DFT results

compound	system	method	remark	result
bare Ru(0001)	C atom (bonded to H and 2 C, and to Ru of the surface; one of 4 alike) of intact adsorbed NiCp2, coverage 0.99 per nm²	r²SCAN+rVV10	partly dissociated, with a bond stretched by over 18%	C–H bond length 1.09 Å; C-C bond distance 1.47 Å; d(C–Ru_surf) 2.19 Å; height relative to the topmost heavy atom of the surface before adsorption 2.2 Å
hydroxylated monoclinic HfO2(-111) slab carrying 2.3 terminal OH groups, 2.3 bridging OH groups and 2.3 H2O molecules per square nanometer of surface	C atom (bonded to H, N and C; one of 2 alike) of intact adsorbed pyridine, θ = 0.76 nm⁻²	r²SCAN+rVV10	-	C–H bond length 1.08 Å; C–N bond length 1.34 Å; C-C bond distance 1.39 Å; height relative to the topmost heavy atom of the surface before adsorption 1.0 Å
(10-10) face of beta-Si3N4 bearing 4.5 NH2 and 4.5 NH species per square nanometre	C atom (bonded to 3 H and In; C-In 2.21 Å; one of 2 alike) of intact adsorbed InMe3, θ = 0.76 nm⁻²	r²SCAN+rVV10	-	C–H bond length 1.09 Å; height relative to the topmost heavy atom of the surface before adsorption 1.0 Å
TiO2(001) (anatase, hydroxylated, terminal OH at 4.7 nm⁻²)	C atom (bonded to 2 H and 2 C; one of 2 alike) of intact adsorbed BuOH, θ = 0.78 nm⁻²	r²SCAN+rVV10	the real surface's full reconstruction is left out	C–H bond length 1.10 Å; C-C bond length (min) 1.52 Å; longest C–C bond 1.53 Å; height relative to the topmost heavy atom of the surface before adsorption 2.0 Å